Calculated properties

Compound; Method; Remark; d_min(adatom–H) at the lowest-energy adsorption site [Å]; Δz from the clean surface's topmost atom, at the most stable binding site [Å]; Bader charge in the ground-state adsorption site [e]; Adatom local spin magnetic moment, magnitude, by Hirshfeld analysis at the energetically most favourable site [μ_B]
single Ir adatom on diamond(111) with one H on each top C atom; r2SCAN+rVV10; it has partly or wholly broken a bond of the surface; 1.55; 0.88; 0.15; 0.90